Computed values

At the TASK level, interstitial hydrogen near the interface between amorphous HfO2 and monolayer WS2 (0.4 Å into the monolayer WS2 from interface 1, bonded to 1 O at charge +1, bonded to 1 Hf at charge -1) (remark: one site in one model; shallow levels aren't counted) shows a stable net charge for a Fermi energy anywhere between the band edges of the WS2 monolayer of 1 e.